crystal & space group & system & theory & remark & result \\
\hline
Si(111), with one H on each top Si atom & - & etch step (*Si)SiF3 + HCl(g) → *SiH + SiClF3(g) (HCl breaking the last Si-Si back bond; once the site has reacted with 2 HF), 1.15 nm² cell & RPBE//r2SCAN+rVV10 & not checked against measurements; a better way to the gas may need less; other bonds change too; the product probably lies well above its usual form & desorption energy of the gaseous product -0.14 eV \\
amorphous Si2N2O & - & reaction Si-O + NH3 → Si-NH2 + H-O of one molecule with one Si-O bond, at one 1.61 Å bond picked as typical, with the attacked Si bonded to 3 O and 1 N, and the leaving O to 2 Si at an angle of 122° to the bond & rev-vdW-DF2 on r2SCAN+rVV10 geometries & the same calculation in r2SCAN+rVV10 missed its lab check on reaction energies; a learned potential made the glass; other bonds change too; the attacked bond doesn't fully break & reaction energy (from the free gas and the empty glass, negative if favourable) 1.83 eV \\
an isolated pair of neutral Be and Lu atoms & - & lowest electronic state found, spin-unrestricted & scalar-relativistic MP2 & less sure, as one determinant describes the pair poorly; unlike r2SCAN's & net number of unpaired spins (1.6 Å apart) 3 \\
hydrogenated amorphous silicon carbonitride (a-SiCN:H, 39 at.% H, Si36N22C28H54 cell) & - & reaction Si-N + HBr → Si-Br + H-N of one molecule with one Si-N bond, at a representative 1.76 Å Si–N bond, attacked Si coordinated by 1 H, 1 N and 2 C, leaving N by 3 Si at 106° and 117° to the bond & rev-vdW-DF2 on r2SCAN+rVV10 geometries & barely checked against measurements; the glass is a bond-switching model; probably about 0.2 eV too low, to judge by coupled cluster on molecules; the highest of 2 saddles & transition-state energy (relative to the free gas and the empty glass) 0.34 eV \\
m-ZrO2 & - & defect pair of a Si-for-Zr substitution and the O self-interstitial, most stable geometry for each charge state & HSE06 & the supercell may bias an open shell's anisotropy; not checked against measurements & slope of the formation energy with tensile biaxial strain in the (001) plane (charge +1, Fermi level at the valence band top) 144 meV/%; slope of the formation energy with tensile strain under uniaxial stress along [100] (charge +1, Fermi level at the valence band top) 74 meV/% \\
a-Al2O3 with an OH site density of 7.2 sites/nm² & - & reaction O-H* + HfCp(OMe)3 → O-Hf(C5H5)(OMe)2* + MeOH (HfCp(OMe)3 = (cyclopentadienyl)trimethoxohafnium), at a gas pressure of 10 Pa, in a 1.11 nm² simulation cell & transition-state theory on HSE06-D3(BJ)//r2SCAN+rVV10 & r2SCAN+rVV10 missed its lab check on sticking probabilities; a lower path may exist; one patch of a glass that a learned potential made; the slab has a lower form & log10 of the net rate per site in s⁻¹, ignoring competing reactions (150 °C) 4.1; log10 of the net rate per site in s⁻¹, ignoring competing reactions (250 °C) 4.1; log10 of the net rate per site in s⁻¹, ignoring competing reactions (350 °C) 4.1; log10 of the net rate per site in s⁻¹, ignoring competing reactions (450 °C) 3.9 \\
gas-phase reaction CH2CHCHCHCCH → CH2CCHCHCCH + H & - & - & a collision-limit estimate on ωB97M(2)//PBE0-D3(BJ) with Lindemann falloff & not checked against measurements & log10 of an upper bound on the rate constant in s⁻¹ (300 °C, in 100 Pa of N2) -19.8 \\
a-SiO2 with an OH site density of 4.1 sites/nm² & - & chlorotrimethylsilane adsorbed, slab cell with a surface area of 1.45 nm² & optB88-vdW//r2SCAN+rVV10 & not checked against measurements; one patch of a glass that a learned potential made; the slab has a lower form & molecular adsorption energy (negative if bound) -1.07 eV \\
(2×2)-O/Ru(0001) (0.25 ML, hcp hollow) & - & C atom (in C14H17Ru; bonded to 2 H and 2 C; one of 2 alike) of the adsorbed product of the step Ru(EtCp)2 → C14H17Ru* + H* (Ru(EtCp)2 dissociates at a C-H bond of an ethyl's CH3), adsorbed at an areal density of 0.99/nm² & RPBE ΔSCF on r2SCAN+rVV10 geometries & not checked against measurements; the product may have lower forms & core-level C 1s binding-energy shift (relative to C bonded to 2 H and 2 C in gaseous Ru(EtCp)2, after adding the adsorbate-free surface's work function) -0.55 eV \\
monoclinic Ga2O3 & - & Ni-for-Ga substitution, 4i lattice site, nearest-neighbour shell of 6 O atoms, mean separation 2.00 Å & HSE06 & this method missed its lab check & highest stable charge 1 e; lowest stable charge -1 e \\
tetragonal (P42/nmc) HfO2 with Ce on 6.25% of the cation sites & - & clamped to the polar phase's (001) plane at 0% biaxial strain, in its own lowest orientation, one quasi-random Hf30Ce2O64 cell & HSE06 on r2SCAN+rVV10 geometries & not checked against measurements & theoretical band gap (counting any defect levels) 4.23 eV \\
HfZrO4 & Pc & B migration by the interstitial mechanism, an ordered alloy, path: the lowest for long-range travel along one line, charge +3 & r2SCAN & not checked against measurements & migration barrier 0.81 eV \\